orthorhombic GaMg₂N₄Sb in Pmn2₁ | a calculation of effective masses (r²SCAN on HSE06's structure, without spin-orbit coupling) | distance from the electrons' edge to the other spin's 0.00 eV | electrons' distance to the next band at their edge 2.00 eV | holes' least distance to the next band, among the states near their edge 0.02 eV | hole mass in the lightest direction 0.77 mₑ | hole mass in the heaviest direction 8.63 mₑ | distance from the holes' edge to the other spin's 0.00 eV
monoclinic N₃SrW in C2/c | G0W0@r²SCAN (with r²SCAN's spin-orbit coupling added) | calculated least direct gap by G0W0 with spin-orbit coupling 2.57 eV | calculated excess of the least direct gap over the band gap by G0W0 with spin-orbit coupling 0.15 eV
orthorhombic AuCdCsS₂ in Cmme | r2SCAN meta-GGA | energy of the cheapest swap of two unlike atoms 0.90 eV
trigonal Co₂Ga₂Ge(011̄1) in P3̄m1, treated as non-magnetic | r2SCAN meta-GGA | surface energy 1.39 J/m²
tetragonal F₄K₂Zn in I4/mmm | DD-r²SCANH with spin-orbit coupling | excess of the least direct gap over the band gap by DD-r2SCANH 1.24 eV
tetragonal CePd₂Si₂ in I4/mmm | r2SCAN meta-GGA | largest atomic moment 0.85 μB | magnetisation 0.00 T | size of the spin polarisation at Fermi level 0.00 % | lead of parallel spins over the best other order -8 meV per magnetic atom; vs experiment: ordered moment 0.7 μB (for Ce)
Mg2SnS4 in Pnma, S vacancy | the study of a defect (r²SCAN, against HSE06's band edges) | defect's formation energy in mid-gap, under the growth that favours it 1.07 eV
tetragonal Bi₂LaRh in P4/nmm | r²SCAN+rVV10 | formation energy -0.73 eV per atom
orthorhombic AgMg₄Sr(011) in Cmcm | r2SCAN meta-GGA | work function 3.05 eV
Zr4SiN2 in Cmcm | DFT (PBEsol) | bulk modulus 189 GPa
triclinic Bi₃Nb₁₂O₃₆V in P1 | r2SCAN meta-GGA (remark: the magnetic order is undecided) | magnetic moment 0.04 μB per atom
rhombohedral Co₃MnSi₄ in R3 | r2SCAN meta-GGA | shear modulus 140 GPa | Young's modulus 349 GPa
Sc3Sn in P63/mmc, (0001) surface | r2SCAN meta-GGA | surface energy 1.17 J/m²
orthorhombic CdCu₂Se₄Si in Pmn2₁, F in an interstitial position | the study of a defect in HSE06 (with r²SCAN's lattice and size correction) | defect's donor level by HSE06, below the conduction-band bottom 1.38 eV | defect's acceptor level by HSE06, above the valence-band top 0.24 eV | defect's deepest level by HSE06, from the nearer band edge 0.24 eV
MoSiB in Cmcm, (150) surface | r2SCAN meta-GGA | work function 4.58 eV
monoclinic Ba₂GaZn in P2₁/m | r2SCAN meta-GGA | density 4.94 g/cm³ | energy above competing phases 6 meV/atom | cohesive energy 2.43 eV/atom | states at Fermi level 0.71 per eV per atom